Formula & Symmetry & Case & Method & Remark & Principal ⁴³Ca hyperfine coupling smallest in magnitude [MHz] & Ca-43 hyperfine principal value with the intermediate modulus [MHz] & ⁴³Ca principal hyperfine constant A$_{3}$ (largest in magnitude) [MHz] \\
\hline
wurtzite AlN & P63mc & Ca on Al's site next to Ca on Al's site, charge +1, spin 3/2, about C1 symmetry, nucleus: Ca with 5 N at 2.17 to 2.89 Å, part of the defect, 2.22 Å from the atom with the most spin & HSE06 & the ground state is unsure; the isotropic part lacks core polarization & -7.40 & -10.8 & -16.3 \\